Co₂PdPt₅ (space group I4/mmm, No. 139), ε_[001] = +2.4%, uniaxial
functional: PBEsol
average DOS within approximately ±0.2 eV of the Fermi level: 1.396 states/eV per atom
near-EF spin polarization: -47.56 %
maximum site-projected spin moment: 1.962 Bohr magnetons
σ (uniaxial, tension positive): 5.223 GPa

Lu₂IrNi₃ (space group R3̄m, No. 166)
functional: PBEsol+SOC
average DOS within approximately ±0.2 eV of the Fermi level: 0.934 states/eV per atom

LaIr₂B₂N (space group I4/mmm, No. 139)
functional: PBEsol
average DOS within approximately ±0.2 eV of the Fermi level: 0.192 states/eV per atom
Voigt–Reuss–Hill shear modulus: 99.06 GPa
Young's modulus (Voigt–Reuss–Hill average): 262.0 GPa
C11: 352.8 GPa
C12: 189.5 GPa
C13: 191.7 GPa

rock salt TiC (space group Fm3̄m, No. 225), ε_[110] = +1%, uniaxial
functional: HSE06
average DOS within approximately ±0.2 eV of the Fermi level: 0.098 states/eV per atom
strain energy: 1.414 meV/atom
σ (uniaxial, tension positive): 4.745 GPa